Q: What does r2SCAN+U give for FeNa2GeCl6 (space group P1, no. 1)?
A: The net magnetic moment is 0.00 μB per atom.